Calculated properties

Within PBEsol, mercury at the indium position (Hg_In) in cubic elpasolite Cs2KInCl6 (1/4 substitution) is found to have a substitution energy of 3.71 eV.
Within SOGGA, rhombohedral ScPd4Ga2Al (R-3m) (remark: doubtful: it includes the strain energy of another functional's geometry) is found to have a formation energy of -0.82 eV per atom.
Gold at the ruthenium position (Au_Ru) (site 4 of 4) in trigonal Ru4Co9Cu (P3m1) (Au doping level: 6.25%) was studied in PBEsol, where its lattice constant a equals 2.570 Å, its lattice constant c equals 28.12 Å, its mean distance from the doped site to its 12 nearest neighbours equals 2.586 Å and its change in volume per atom equals 0.871 %.
Within PBEsol, tetragonal CrAu8 (I4/mmm) is found to have a density of states within about 0.2 eV of the Fermi level of 0.364 states/eV per atom, a spin polarisation near the Fermi level of -3.07 %, a shear modulus (Hill average) of 26.69 GPa, a Young's modulus (Hill average) of 76.05 GPa, an elastic constant C11 of 205.4 GPa and an elastic constant C12 of 140.6 GPa.
Within HSE06, the (11-20) facet of trigonal CsSnSbBr6 (P312) (7.4 Å thick film) is found to have a theoretical band gap of 3.67 eV.
Fe2PdNi (I4/mmm) was studied in EAM (force field), where its volume equals 12.5 Å³ per atom.
cubic RuRh3 (Pm-3m) was studied in mBEEF, where its density of states within about 0.2 eV of the Fermi level equals 1.131 states/eV per atom and its mean Fermi velocity equals 5.135 10⁵ m/s.
Within r²SCAN, a neutral Sn-on-Hf antisite (site 2 of 3) in Hf5C3Sn2 (P-1) (30-atom cell) is found to have a mean outward shift of the defect site's first shell of neighbours of 0.102 Å and a largest shift of a host atom of 0.137 Å.
Within PBEsol, the (001) facet of perovskite InCrO3 (5.2 Å thick film) (remark: not the ground state) is found to have a surface energy of 1.45 J/m².
Within HSE06, a neutral strontium self-interstitial (Sr_i) in tetragonal Sr2Cu4ZnSi3 (P-4m2) (pure-element reservoirs, 30-atom supercell) (remark: doubtful: it includes the strain energy of another functional's geometry) is found to have a formation energy of 4.43 eV.
Sulfur at the nitrogen position (S_N) (site 2 of 2) in trigonal TaWN (P31m) (1/9 substitution) was studied in r2SCAN+SOC, where its density of states within about 0.4 eV of the Fermi level equals 0.472 states/eV per atom.
A 2D form of orthorhombic OsOCl2 (Immm) (2-layer) was studied in HSE06+D3(BJ), where its density of states within about 0.2 eV of the Fermi level equals 0.175 states/eV per atom.
The (110) facet of tetragonal WIr5Al4 (P4/mmm) (8.2 Å thick film) was studied in PBEsol, where its surface energy equals 2.57 J/m².
The (10-10) surface of Au5Cu (P-62m) (12.7 Å film) was studied in PBEsol, where its surface energy equals 1.25 J/m².
Within PET-MAD-S 1.6 (machine-learned potential), Ca2AgC (Cmcm) is found to have an elastic Debye temperature of 258.4 K.
Within r²SCAN, a neutral Al vacancy (5-fold site) in LaPtPdAl2 (P4/nmm) (30-atom cell) is found to have a mean outward shift of the defect site's first shell of neighbours of -0.077 Å and a largest shift of a host atom of 0.224 Å.
tetragonal MnNiCu2 (I-4m2) was studied in PBEsol, where its lowest optical phonon at the zone centre (negative if imaginary) equals 187.5 cm⁻¹.
Within PBEsol, Y6CSe5 (C2/m) (remark: without LO-TO splitting) is found to have a highest zone-center phonon frequency of 398 cm⁻¹.
The (100) facet of tetragonal CoPt8 (I4/mmm) (8.2 Å thick film) was studied in PBEsol, where its mean distance to the nearest neighbour equals 2.650 Å, its distance between the film's outermost nuclei equals 6.669 Å and its shortest distance between two atoms equals 2.608 Å.
The (010) facet of orthorhombic GaAlAsSb (Pmc21) (21.6 Å thick film) was studied in HSE12s, where its theoretical smallest direct gap equals 0.915 eV.
The (001) surface of BaSi2 (P4332) (15.0 Å film) was studied in LDA (remark: doubtful: it includes the strain energy of another functional's geometry), where its surface energy equals 0.90 J/m².
Within DSH, lead at the silicon position (Pb_Si) in 2H-silicon carbide (Pb doping level: 6.25%) is found to have a theoretical widest gap near the Fermi level of 3.503 eV and a theoretical gap between filled and empty levels of 3.503 eV. Experiment gives undoped SiC (2H, P63mc) a band gap of 3.33 eV (indirect, exciton gap).
Within r²SCAN, monoclinic Sr2In3Bi2 (C2/m) is found to have a density of states within about 0.2 eV of the Fermi level of 0.426 states/eV per atom.
Within HSE06, a neutral cadmium self-interstitial (Cd_i) in monoclinic Cd2SeTe (Cm) (pure-element reservoirs, 32-atom supercell) (remark: doubtful: it includes the strain energy of another functional's geometry) is found to have a formation energy of 2.11 eV.